{"compound": "Ti8Ge15RuO48", "space_group": "P1, no. 1", "method": "HSE06", "calculated band gap with SOC [eV]": 2.50, "energy relative to the most stable decomposition products [meV/atom]": 53}
{"compound": "Cu14In6Ga7IrO28", "space_group": "P-3", "method": "r2SCANh", "calculated band gap with SOC [eV]": 1.56, "density ρ [g cm⁻³]": 6.66, "energy relative to the most stable decomposition products [meV/atom]": 65}
{"compound": "Ag15Pd2Ir15S32", "space_group": "P2, no. 3", "method": "r2SCANh", "calculated band gap with SOC [eV]": 1.09, "density ρ [g cm⁻³]": 7.65, "energy relative to the most stable decomposition products [meV/atom]": 18}
{"compound": "In7Ga8Al16IrO48", "space_group": "P1, no. 1", "method": "HSE06", "calculated band gap with SOC [eV]": 2.41, "density ρ [g cm⁻³]": 4.91, "energy relative to the most stable decomposition products [meV/atom]": 107}
{"compound": "K8FeSb7S16", "space_group": "P-1, no. 2", "method": "HSE06", "calculated band gap with SOC [eV]": 1.96}
{"compound": "Cs6Ta5NbBrF35", "space_group": "P1", "method": "HSE06", "calculated band gap with SOC [eV]": 4.38}
{"compound": "TlLa15BiIn15O48", "space_group": "P1", "method": "HSE06", "calculated band gap with SOC [eV]": 2.03, "density ρ [g cm⁻³]": 7.34, "energy relative to the most stable decomposition products [meV/atom]": 22}
{"compound": "Cs23AlTh12Se36", "space_group": "Cm", "method": "HSEsol", "calculated band gap with SOC [eV]": 1.40, "density ρ [g cm⁻³]": 5.43, "energy relative to the most stable decomposition products [meV/atom]": 22}
{"compound": "Na3Y4AgSe6S2", "space_group": "P2/m, no. 10", "method": "HSE06", "calculated band gap with SOC [eV]": 2.31}
{"compound": "In16GeTe7S16", "space_group": "Cmm2", "method": "HSEsol", "calculated band gap with SOC [eV]": 1.41, "density ρ [g cm⁻³]": 4.47, "energy relative to the most stable decomposition products [meV/atom]": 75}
{"compound": "RhSn12Ge2AsO32", "space_group": "Fmmm, no. 69", "method": "HSE06", "calculated band gap with SOC [eV]": 1.74, "density ρ [g cm⁻³]": 6.86, "energy relative to the most stable decomposition products [meV/atom]": 40}
{"compound": "ordered CsGaTe0.25Se1.75", "space_group": "P1, no. 1", "method": "HSE06", "calculated band gap with SOC [eV]": 3.11}
{"compound": "Ca15GeSi16N32", "space_group": "P1", "method": "HSE06", "calculated band gap with SOC [eV]": 3.80}
{"compound": "ordered Sr2Ag3Hg0.5Cd0.5As3O12", "space_group": "P1, no. 1", "method": "r2SCANh", "calculated band gap with SOC [eV]": 2.11, "density ρ [g cm⁻³]": 5.79, "energy relative to the most stable decomposition products [meV/atom]": 29}
{"compound": "In8AlAs9", "space_group": "I-4m2, no. 119", "method": "HSE06", "calculated band gap with SOC [eV]": 0.56}
{"compound": "ordered Mg1.5Zn7.5GeF20", "space_group": "P1, no. 1", "method": "HSE06", "calculated band gap with SOC [eV]": 4.44, "energy relative to the most stable decomposition products [meV/atom]": 35}
{"compound": "Sn13O24(SO4)2", "space_group": "Cmmm, no. 65", "method": "HSE06", "calculated band gap with SOC [eV]": 2.92, "density ρ [g cm⁻³]": 6.07, "energy relative to the most stable decomposition products [meV/atom]": 62}
{"compound": "K3Y3AgMg3CdAlSe5S7", "space_group": "P1", "method": "HSE06", "calculated band gap with SOC [eV]": 2.78}
{"compound": "Mg16ReAs7N24", "space_group": "Pm, no. 6", "method": "r2SCANh", "calculated band gap with SOC [eV]": 1.88, "energy relative to the most stable decomposition products [meV/atom]": 18}
{"compound": "Cd15Be4InS20", "space_group": "P1, no. 1", "method": "r2SCANh", "calculated band gap with SOC [eV]": 0.68, "density ρ [g cm⁻³]": 4.53, "energy relative to the most stable decomposition products [meV/atom]": 52}
{"compound": "ordered Ba0.25Sr0.75Mg2N2", "space_group": "P2/m, no. 10", "method": "HSE06", "calculated band gap with SOC [eV]": 2.62}
{"compound": "Zn15PdTe15", "space_group": "Pmn21", "method": "HSE06", "calculated band gap with SOC [eV]": 1.34}
{"compound": "ordered LiMg6In0.5Ga0.5S8", "space_group": "P4/mmm, no. 123", "method": "HSE06", "calculated band gap with SOC [eV]": 2.61}
{"compound": "K24Mg3AlI32", "space_group": "Fm-3m, no. 225", "method": "HSE06", "calculated band gap with SOC [eV]": 1.42}